First-principles data

At the r2SCAN+rVV10 level, monoclinic (P21/c) Hf0.5Zr0.5O2 with Ge on 3.12% of the cation sites and Ce on 3.12% of the cation sites (stress-free, one quasi-random Hf15Zr15GeCeO64 cell) shows a β angle of 99.0 degrees and a unit-cell volume per cation site of 34.88 Å^3.
At the r2SCAN+rVV10 level, Sr-W co-doped m-Hf0.5Zr0.5O2 (P21/c), 6.25 cat% Sr and 6.25 cat% W (stress-free, one quasi-random Hf14Zr14Sr2W2O64 cell) shows a β angle of 98.9 degrees and a unit-cell volume per cation site of 35.06 Å^3.
According to r2SCAN+rVV10, monoclinic (P21/c) HfO2 with Sr on 3.12% of the cation sites and Ta on 6.25% of the cation sites (stress-free, one quasi-random Hf29Ta2SrO64 cell) has a β angle of 99.1 degrees and a unit-cell volume per cation site of 34.37 Å^3.
At the r2SCAN+rVV10 level, Sc-P co-doped m-Hf0.5Zr0.5O2 (P21/c), 9.38 cat% Sc and 9.38 cat% P (stress-free, one quasi-random Hf13Zr13Sc3P3O64 cell) shows a β angle of 101.1 degrees and a unit-cell volume per cation site of 34.99 Å^3.
At the r2SCAN+rVV10 level, ZrO2 (monoclinic, P21/c) with an S anion-site fraction of 1.56% (stress-free, Zr32O63S cell) shows a β angle of 98.9 degrees and a unit-cell volume per cation site of 35.07 Å^3.